Calculated properties

We ran DFT-r2SCAN on N$_{6}$Sr$_{5}$Ti$_{2}$ in C2/c and found that its m$_{e}$* is 0.65 mₑ.
We ran DFT-r2SCAN on Li2LaPrO2Te2 in No. 99 and found that its m$_{e}$* is 1.10 mₑ.
We ran r2SCAN+rVV10 on Cs3TlBr4 in P2/c and found that its m$_{e}$* is 0.83 mₑ.
When FeH$_{6}$Na$_{4}$ in P4/mnc is calculated with DFT-r2SCAN, the m$_{e}$* is 1.00 mₑ.
When KO$_{4}$Ru in I4$_{1}$/a is calculated with DFT-r2SCAN, the m$_{e}$* is 5.80 mₑ.
When S$_{11}$Ta$_{2}$Tl$_{4}$ in P$\bar{1}$ is calculated with r2SCAN+rVV10, the m$_{e}$* is 3.90 mₑ.
We ran r2SCAN+rVV10 on NaPaAs2 in R-3m and found that its m$_{e}$* is 5.20 mₑ.
When CaAl2O4 in P21 is calculated with DFT-r2SCAN, the m$_{e}$* is 0.46 mₑ.